Q: What does PBEsol+DMFT give for MnZn6Ga6 in C2/m?
A: The largest screened d-shell local moment in the paramagnetic phase is 2.420 μ_B and the maximum instantaneous local moment of a d shell is 2.867 μ_B.

Task: estimate the PBEsol+DMFT result for A15 Mo3Al.
Answer: largest screened d-shell local moment in the paramagnetic phase 0.027 μ_B and maximum instantaneous local moment of a d shell 1.755 μ_B